Computed values

compound, symmetry, case, functional, remark, result
Zr4AuP, P4/mcc, "(101) surface, 6.2 Å film", PBEsol, -, mean distance to the nearest neighbour 2.657 Å; distance between the film's outermost nuclei 4.610 Å; shortest distance between two atoms 2.558 Å
ordered Mo₀.₅W₀.₅Si₂(100) surface, P4/nmm, 9.7 Å film, PBE, -, mean distance to the nearest neighbour 2.572 Å; distance between the film's outermost nuclei 7.998 Å; shortest distance between two atoms 2.520 Å
Sc2InAl2N5, C2/m, "(110) surface, 8.8 Å film", PBE, -, mean distance to the nearest neighbour 1.976 Å; distance between the film's outermost nuclei 8.220 Å; shortest distance between two atoms 1.871 Å
SrPd₂BiP(110) surface, I4mm, 4.4 Å film, r2SCAN, -, mean distance to the nearest neighbour 2.529 Å; distance between the film's outermost nuclei 3.702 Å; shortest distance between two atoms 2.297 Å
Ca₂N (calcium subnitride), -, "thin film exposing the (112̄0) face, about 9 Å thick, with Mg for the outermost Ca", PBEsol, -, mean distance to the nearest neighbour 2.147 Å; height between the outermost atoms 6.458 Å; distance from a replaced site to the nearest atom of the rest of the film 1.999 Å
TiTaGe₂Si₂(110) surface, F222, 6.3 Å film, PBEsol, -, mean distance to the nearest neighbour 2.465 Å; distance between the film's outermost nuclei 5.999 Å; shortest distance between two atoms 2.389 Å
ordered Sn₀.₂₅Ge₀.₇₅I₂, R3̄m, "2D sheet, 1 layer", rVV10, -, mean distance to the nearest neighbour 3.071 Å; height between the outermost atoms 3.660 Å; lattice constant a 8.675 Å
wurtzite indium monoantimonide(112̄0) surface, -, 4.6 Å film, PBEsol, -, mean distance to the nearest neighbour 2.776 Å; distance between the film's outermost nuclei 2.921 Å; shortest distance between two atoms 2.776 Å
Pb₃Bi₂Sb₄Te₁₂, -, 2D sheet, r2SCAN, -, mean distance to the nearest neighbour 3.091 Å; height between the outermost atoms 11.26 Å; lattice constant a 7.633 Å; lattice constant b 13.22 Å; mean distance from Bi to its 6 nearest neighbours 3.169 Å; mean distance from Sb to its 6 nearest neighbours 3.111 Å
GdYN2, P4/mmm, "(110) surface, 7.3 Å film", PBEsol, -, mean distance to the nearest neighbour 2.363 Å; distance between the film's outermost nuclei 4.823 Å; shortest distance between two atoms 2.333 Å
FeTaO₄ (iron orthotantalate), P2₁/c, "(001) face, 7.6 Å film", r2SCAN, not the ground state, mean distance to the nearest neighbour 1.918 Å; distance between the film's outermost nuclei 6.660 Å; shortest distance between two atoms 1.858 Å
CaWO4, I41/a, "(001) surface, 5.8 Å film", PBE, -, mean distance to the nearest neighbour 1.890 Å; distance between the film's outermost nuclei 4.739 Å; shortest distance between two atoms 1.778 Å